HSE06 gives Mg2Sc2MoWO8 (C2/m) (remark: not the ground state; doubtful: the cells may be in different spin or electronic states, so their differences needn't come from the stated change) a heat of formation of -2.65 eV per atom. HSE06 predicts that AlGa2Ge (aluminum gallium germanide) (P4/mmm) (remark: doubtful: it includes the strain energy of another functional's geometry) has a heat of formation of 0.15 eV per atom. MACE-MPA-0 (machine-learned potential) predicts that ZnHg5S2Te4 (P3m1) has a minimum optical phonon frequency ω_min at the Γ point (imaginary modes negative) of 16.87 cm-1. MACE-MPA-0 (machine-learned potential) predicts that MgNiO2 (I41/amd) (-1% biaxial strain in the (001) plane) (remark: not the ground state; without LO-TO splitting) has a top zone-centre optical mode of 414 cm-1. r2SCAN predicts that MgGeN2 (R-3m) has an atomic volume of 13.9 Å³ per atom. vdW-DF-C09 gives GePtO4 (I41md) an average electron effective mass of 0.43 m_e. HSE06 predicts that MgCd3S4 (R3m) has a calculated E_g of 2.45 eV. HSE06 gives Fe5Al4Si (iron aluminum silicide) (P4/mmm) (+3% biaxial strain in the (110) plane, other dimensions held) (remark: doubtful: the cell isn't fully relaxed) a magnetic moment of 0.80 μB/atom. HSE06 predicts that Nb3W2Mo (P2/m) (+2.25% uniaxial strain along [001]) has a minimum optical phonon frequency ω_min at the Γ point (imaginary modes negative) of 106.3 cm-1. MS1 gives CuAl5 intermetallic (P-62m) an atomic volume of 15.5 Å³ per atom. r2SCAN gives TaNbMo6 (P4/mmm) (remark: without LO-TO splitting) a top zone-centre optical mode of 260 cm-1. HSE06+D3(BJ) gives InSiTe3 (P-31m) a calculated E_g of 0.77 eV.